## IrO2 (space group P42/mnm), Ar migration by the interstitial mechanism, at the highest saddle for diffusion along [001], Ar next to 8 O and 4 Ir
r2SCAN meta-GGA results
vibrational quantum of Ar for the lower of two modes orthogonal to the reaction coordinate (rigid host): 48 meV
energy ħω of the higher of the two Ar modes transverse to the diffusion path (frozen lattice): 48 meV